Calculated properties

## hexagonal LiVS<sub>2</sub> (lithium vanadium disulfide) in P6<sub>3</sub>mc, #186
r2SCAN+rVV10 results
ΔE<sub>f</sub>: -1.37 eV/atom

## hexagonal Al<sub>4</sub>AgY<sub>3</sub>Ba<sub>4</sub>O<sub>15</sub> in P6<sub>3</sub>mc, #186
DFT-r2SCAN results
ΔE<sub>f</sub>: -3.19 eV/atom

## orthorhombic BiLiTe<sub>2</sub> in Fdd2, #43
r2SCAN+rVV10 results
ΔE<sub>f</sub>: -0.57 eV/atom

## trigonal YCa<sub>3</sub>O<sub>4</sub> in P-31m, #162
DFT-r2SCAN results
ΔE<sub>f</sub>: -3.09 eV/atom

## cubic Ru<sub>4</sub>Hf<sub>3</sub>Er in Im-3m, #229
DFT-r2SCAN results
ΔE<sub>f</sub>: -0.76 eV/atom

## CaFe2As2 in I4/mmm
DFT-r2SCAN results
ΔE<sub>f</sub>: -0.58 eV/atom

## cubic MgY<sub>3</sub>O in Pm-3m, #221
DFT-r2SCAN results
ΔE<sub>f</sub>: -1.31 eV/atom

## trigonal TlLiSe in P3m1, #156
r2SCAN+rVV10 results
ΔE<sub>f</sub>: -0.81 eV/atom

## cubic ordered CsMg<sub>0.5</sub>Hg<sub>0.5</sub>Br<sub>3</sub> in Fm-3m, #225
r2SCAN+rVV10 results
ΔE<sub>f</sub>: -1.51 eV/atom

## cubic Ru<sub>4</sub>Zr<sub>3</sub>Sc in Im-3m, #229
DFT-r2SCAN results
ΔE<sub>f</sub>: -0.73 eV/atom

## GaMo<sub>2</sub>C MAX phase in P6<sub>3</sub>/mmc, #194
DFT-PBEsol results
ΔE<sub>f</sub>: -0.19 eV/atom

## rhombohedral WSnBa<sub>2</sub>O<sub>6</sub> in R-3, #148
DFT-r2SCAN results
ΔE<sub>f</sub>: -2.50 eV/atom

## Pb4Al6O12Te in I-43m
DFT-r2SCAN results
ΔE<sub>f</sub>: -2.49 eV/atom

## cubic SnIn<sub>3</sub> in Pm-3m, #221
DFT-r2SCAN results
ΔE<sub>f</sub>: 0.06 eV/atom

## hexagonal CuNi<sub>3</sub>Ge<sub>2</sub> in P6/mmm, #191
DFT-PBEsol results
ΔE<sub>f</sub>: -0.14 eV/atom

## LaAsTe in Pnma
r2SCAN+rVV10 results
ΔE<sub>f</sub>: -1.52 eV/atom

## tetragonal WAl<sub>5</sub>GaBa<sub>4</sub>O<sub>16</sub> in I-4m2, #119
DFT-r2SCAN results
ΔE<sub>f</sub>: -3.10 eV/atom

## monoclinic Sn<sub>9</sub>Ga<sub>4</sub>Ru<sub>8</sub> in C2/c, #15
DFT-r2SCAN results
ΔE<sub>f</sub>: -0.21 eV/atom

## tetragonal Ni<sub>2</sub>LiP<sub>2</sub> in I4/mmm, #139
DFT-PBEsol results
ΔE<sub>f</sub>: -0.67 eV/atom

## rhombohedral PbSbPS in R3m, #160
DFT-r2SCAN results
ΔE<sub>f</sub>: -0.21 eV/atom

## orthorhombic SnZrO<sub>4</sub> in Pmn2<sub>1</sub>, #31
DFT-r2SCAN results
ΔE<sub>f</sub>: -2.77 eV/atom

## tetragonal Sr<sub>3</sub>SiO<sub>5</sub> (tristrontium silicate) in P4/ncc, #130
r2SCAN0 results
ΔE<sub>f</sub>: -3.24 eV/atom

## VW4Mo4 in Fmmm
DFT-r2SCAN results
ΔE<sub>f</sub>: -0.05 eV/atom

## monoclinic SnRb<sub>2</sub>Te<sub>4</sub> in P2<sub>1</sub>/c, #14
r2SCAN+rVV10 results
ΔE<sub>f</sub>: -0.68 eV/atom